Computed values

missing O atom near the interface of amorphous HfO₂ with amorphous SiO₂, 5.5 Å into the amorphous HfO2 from interface 1, at a site bonded to 3 Hf; TASK (remark: one site in one model; shallow levels aren't counted; a lower structure may be missing); stable charge with the Fermi level at the VBM of amorphous HfO2 2 e; stable charge with the Fermi level at the CBM of amorphous HfO2 0.00 e
an O vacancy near the interface of amorphous HfO2 on amorphous Al2O3, 0.5 Å into the amorphous HfO2 from interface 2, at a site bonded to 1 Al + 3 Hf; HSE06 (remark: one site in one model; shallow levels aren't counted; a lower structure may be missing); stable charge with the Fermi level at the VBM of amorphous HfO2 2 e; stable charge with the Fermi level at the CBM of amorphous HfO2 -2 e